Computed values

According to RPA@PBEsol, TiZrCrRu (P4mm) (remark: doubtful: it includes the strain energy of another functional's geometry) has an E<sub>f</sub> of -0.26 eV atom⁻¹.
According to r²SCAN, SnCoNa<sub>2</sub>I<sub>6</sub> (#146) (remark: doubtful) has an effective mass of electrons of 4.51 m_0.
At the LDA level, PdAuIn2 (P-3m1) shows a lowest zone-center optical phonon frequency (negative if imaginary) of 102.5 cm⁻¹.
According to GGA-PBEsol, GaIn<sub>3</sub>Y<sub>4</sub>Se<sub>2</sub> (#6) has a bulk elastic modulus of 70 GPa.
According to SCAN, GaZr<sub>3</sub> (#223) has a D(E) averaged from about 0.2 eV below to about 0.2 eV above E<sub>F</sub> of 1.063 states/eV per atom.
According to GGA-PBEsol, Cr<sub>6</sub>N (#162) has a lowest zone-center optical phonon frequency (negative if imaginary) of 117.4 cm⁻¹.
At the HSE06 level, CoTaGe (#129) shows an elastic stiffness c33 of 431.1 GPa, an elastic stiffness c44 of 84.40 GPa, a ν (Hill average) of 0.301, a polycrystalline longitudinal sound velocity of 5.467 km/s, a polycrystalline transverse sound velocity of 2.919 km/s and a θ<sub>D</sub> from the mean sound velocity of 404.2 K.
At the r²SCAN+D3(BJ) level, HfSeTe (#156) (+2.4% axial strain in the [11-20] direction) shows a D(E) averaged from about 0.2 eV below to about 0.2 eV above E<sub>F</sub> of 0.165 states/eV per atom, a strain energy of 4.344 meV per atom and a uniaxial normal stress (compression negative) of 2.154 GPa.
According to r²SCAN, TaVCB (#187) has a basal-plane resistivity scaling figure of merit (ρ<sub>0λ</sub>) of 21.83 10⁻¹⁶ Ω m² and a ρλ figure of merit for c-axis transport of 10.48 10⁻¹⁶ Ω m².
At the SCAN level, Ag<sub>2</sub>RuSc<sub>3</sub> (#123) (cell parameters taken from Sc<sub>3</sub>RuPt<sub>2</sub>) shows a D(E) averaged from about 0.2 eV below to about 0.2 eV above E<sub>F</sub> of 0.521 states/eV per atom.
According to PET-MAD-S 1.6 (machine-learned potential), Al<sub>3</sub>GaN<sub>4</sub> (#12) (-1.5% biaxial strain parallel to (001), zero out-of-plane strain) has a strain energy of 7.816 meV per atom and a ⟨σ<sub>∥</sub>⟩ (tension positive) of -10.14 GPa.
At the r²SCAN+rVV10 level, BSiAsN<sub>4</sub> (#146) shows an effective mass of electrons of 0.60 m_0.